Calculated properties

(110)-oriented Pb₂CdSeTe₂ surface (space group C2/m), 12.5 Å film
functional: HSE06
calculated direct gap Eg,dir: 1.578 eV

Sc₂CrPt₉ (space group P4/mmm), neutral interstitial B atom, 24-atom cell, from the pure elements
functional: MACE-MPA-0 (machine-learned potential)
formation energy E_f: 0.03 eV